* WSb2 (Pnnm, orthorhombic): LDA (VWN) density of states within about 0.2 eV of the Fermi level 0.860 states/eV per atom
* CrNi6As (P4/mmm): MVS (remark: doubtful: the cells may be in different spin or electronic states, so their differences needn't come from the stated change) density of states within about 0.2 eV of the Fermi level 0.955 states/eV per atom, spin polarisation near the Fermi level 0.42 %
* Ga5CoU (P4/mmm, tetragonal), +3% uniaxial strain along [001]: PBEsol+SOC density of states within about 0.2 eV of the Fermi level 0.902 states/eV per atom, energy relative to the unstrained cell 8.006 meV/atom, uniaxial stress, positive in tension 4.949 GPa
* SnGeCSi5 (P222, orthorhombic), +3% uniaxial strain along [001], other dimensions held: r2SCAN density of states within about 0.2 eV of the Fermi level 0.119 states/eV per atom, energy relative to the unstrained cell 8.646 meV/atom, uniaxial stress, positive in tension 4.845 GPa
* SnNi5 (C2/m, monoclinic): PBEsol density of states within about 0.2 eV of the Fermi level 1.211 states/eV per atom
* Mg4PtPd2Ag (R-3m): vdW-DF3-opt2 density of states within about 0.2 eV of the Fermi level 0.359 states/eV per atom
* VFeGa (I4mm): r2SCAN density of states within about 0.2 eV of the Fermi level 0.500 states/eV per atom, mean Fermi velocity 2.215 10⁵ m/s, shear modulus (Hill average) 95.16 GPa, Young's modulus (Hill average) 246.6 GPa, elastic constant C11 334.7 GPa, elastic constant C12 119.0 GPa
* Mn2Se3 (P21/m, monoclinic): PBEsol density of states within about 0.2 eV of the Fermi level 0.736 states/eV per atom, spin polarisation near the Fermi level -35.52 %, largest spin moment on one atom 2.753 μB